DFT results

TlMnF3 [Pm-3m], +2.25% uniaxial strain along [001]
functional: LDA
net magnetization: 0.00 Bohr magnetons per atom

LaNbO4 [I41/a], -3% biaxial strain in the (001) plane
functional: PBEsol
unit-cell edge length a: 5.212 Å
length of lattice vector c: 11.85 Å
ρ: 6.105 g/cm³
mean nearest-neighbour (NN) spacing: 1.950 Å
minimum first-shell coordination distance d_min of La: 2.417 Å
maximum distance from La to its first-shell neighbors: 2.498 Å
expt.: unstrained LaNbO4 (monoclinic, C2/c): density 5.906 g/cm³ (powder, X-ray density, XRD unit cell)

zircon-type ScPO4 [I41/amd]
functional: PBE
remark: without LO-TO splitting
ω_max(Γ): 1029 cm⁻¹

Sn4NF4Cl [Cm]
functional: HSE06@PBE
calculated bandgap: 2.60 eV

PbSiSb2 [R3m]
functional: PBE+D3(BJ)
unit-cell edge length a: 4.126 Å
length of lattice vector c: 28.03 Å
ρ: 5.771 g/cm³
mean nearest-neighbour (NN) spacing: 2.688 Å

CoNiCuSn [P21/m], uniaxial strain ε = -0.75% along [001]
functional: PBE
net magnetization: 0.32 Bohr magnetons per atom

GeSi2N4 [Pm], (001) plane strained biaxially by +1.6%
functional: PBE
unit-cell edge length a: 7.928 Å
lattice constant b: 3.033 Å
length of lattice vector c: 7.771 Å
ρ: 3.811 g/cm³
mean nearest-neighbour (NN) spacing: 1.771 Å
minimum first-shell coordination distance d_min of Si: 1.728 Å

ZrTaSi4 [Pmma]
functional: SevenNet-0 (machine-learned potential)
ΔHf: -0.54 eV per atom